Computed values

Task: estimate the vdW-DF2 result for Sn5Pb2Si3 (tin lead silicide) (Imm2) (on the lattice of Sn5Ge2Si3).
Answer: N(E) within ~0.2 eV of EF 0.187 states/eV per atom

Task: estimate the OFR2 result for Bi2Te3-type In2Te3 (R-3m) (+2.25% uniaxial strain along [11-20]).
Answer: N(E) within ~0.2 eV of EF 0.260 states/eV per atom

Task: estimate the HSE06 result for Ni3AgSn2Sb (nickel silver tin antimonide) (Cm) (-3% biaxial strain in the (100) plane).
Answer: N(E) within ~0.2 eV of EF 0.322 states/eV per atom, E_strained − E_unstrained 14.42 meV atom⁻¹ and mean biaxial stress (tension positive) -3.839 GPa

Task: estimate the HSE06+D3(BJ) result for Te3Se4 (C2/m) (at 6 GPa).
Answer: N(E) within ~0.2 eV of EF 0.273 states/eV per atom

Task: estimate the PBEsol result for Y4SnSbS2 (P2/m) (-2.4% biaxial strain in the (010) plane, other dimensions held).
Answer: N(E) within ~0.2 eV of EF 0.415 states/eV per atom, E_strained − E_unstrained 16.31 meV atom⁻¹ and mean biaxial stress (tension positive) -4.742 GPa

Q: What does HSE06 give for Co2Pd2Ni3 intermetallic (Cm) (+3% shear strain between [010] and [100])?
A: The N(E) within ~0.2 eV of EF is 0.317 states/eV per atom, the spin polarization near the Fermi level is -34.03 % and the maximum atom-resolved spin moment is 2.297 μ_B.

Q: What does SG4 give for CaSc2Zn6 intermetallic (P6/mmm)?
A: The N(E) within ~0.2 eV of EF is 0.607 states/eV per atom.

Task: estimate the PBEsol result for Fe2ZnSi (P4/mmm) (+4.5% uniaxial strain along [001], other dimensions held).
Answer: N(E) within ~0.2 eV of EF 0.988 states/eV per atom, avg. Fermi velocity vF 2.622 10⁵ m/s, spin polarization near the Fermi level -61.27 %, maximum atom-resolved spin moment 0.762 μ_B, magnetocrystalline anisotropy energy (MAE, easy axis positive) 0.041 meV atom⁻¹ and MCA energy density (+ easy axis, − easy plane) 0.580 MJ/m³

Task: estimate the LDA result for YPd2Ge2 (yttrium palladium germanide) (I4/mmm).
Answer: N(E) within ~0.2 eV of EF 0.521 states/eV per atom

Q: What does PBEsol give for Zr2Ti2B3 (zirconium titanium boride) (C2/m)?
A: The N(E) within ~0.2 eV of EF is 0.829 states/eV per atom.

Q: What does LDA give for Mg6CuGa intermetallic (Amm2) (+0.75% shear strain between [100] and [010]) (remark: doubtful: the k-mesh, or the interpolation on it, may be too coarse)?
A: The N(E) within ~0.2 eV of EF is 0.286 states/eV per atom.

Q: What does AM05 give for Hf2CrZn intermetallic (P4/mmm)?
A: The N(E) within ~0.2 eV of EF is 0.988 states/eV per atom and the avg. Fermi velocity vF is 3.035 10⁵ m/s.

Q: What does vdW-DF-cx give for SrMg6Al2 intermetallic (P4/mmm) (+1.5% biaxial strain in the (001) plane) (remark: doubtful)?
A: The N(E) within ~0.2 eV of EF is 0.390 states/eV per atom and the E_strained − E_unstrained is 1.805 meV atom⁻¹.

Task: estimate the HSE06 result for MgV3N (Pm-3m).
Answer: N(E) within ~0.2 eV of EF 0.369 states/eV per atom, spin polarization near the Fermi level 20.83 % and maximum atom-resolved spin moment 1.313 μ_B

Task: estimate the r2SCAN result for MnNiGe4 (manganese nickel germanide) (P4/mmm).
Answer: N(E) within ~0.2 eV of EF 0.353 states/eV per atom, spin polarization near the Fermi level 5.41 % and maximum atom-resolved spin moment 3.358 μ_B

Task: estimate the AM05 result for Mg4NiSTe4 (I-4).
Answer: N(E) within ~0.2 eV of EF 0.549 states/eV per atom, spin polarization near the Fermi level -86.47 % and maximum atom-resolved spin moment 1.081 μ_B

Q: What does TM give for Mo4GaGeC2 (P-6m2) (-3% uniaxial strain along [0001])?
A: The N(E) within ~0.2 eV of EF is 0.530 states/eV per atom.

Task: estimate the vdW-DF-cx result for Ti2CN (C2/m).
Answer: N(E) within ~0.2 eV of EF 0.329 states/eV per atom

Q: What does r2SCAN give for Sc2SiSe (R-3m) (+3% uniaxial strain along [11-20], other dimensions held)?
A: The N(E) within ~0.2 eV of EF is 0.170 states/eV per atom, the avg. Fermi velocity vF is 5.342 10⁵ m/s, the E_strained − E_unstrained is 7.271 meV atom⁻¹ and the σ (uniaxial, tension positive) is 3.818 GPa.

Task: estimate the r2SCAN result for Sr2CaAl7 intermetallic (P-4m2) (remark: doubtful).
Answer: N(E) within ~0.2 eV of EF 0.314 states/eV per atom

Q: What does HSE06 give for HfZrSbP (P-6m2)?
A: The N(E) within ~0.2 eV of EF is 0.192 states/eV per atom, the GH is 76.08 GPa, the modulus of elasticity (Hill average) is 190.5 GPa, the elastic tensor component C11 is 192.8 GPa, the elastic tensor component C12 is 81.66 GPa and the elastic tensor component C13 is 97.64 GPa.

Task: estimate the PBEsol+SOC result for CoPt2Cu intermetallic (P4/mmm).
Answer: N(E) within ~0.2 eV of EF 0.798 states/eV per atom, maximum atom-resolved spin moment 1.893 μ_B and highest atom-resolved orbital moment mL in absolute value 0.056 μ_B

Task: estimate the PBEsol result for Ga2Al2NSb3 (P3m1) (on the lattice of Ga2Al2NAs3).
Answer: N(E) within ~0.2 eV of EF 0.173 states/eV per atom

Task: estimate the WC result for W2RuPt2Si4 (tungsten ruthenium platinum silicide) (P3m1).
Answer: N(E) within ~0.2 eV of EF 0.413 states/eV per atom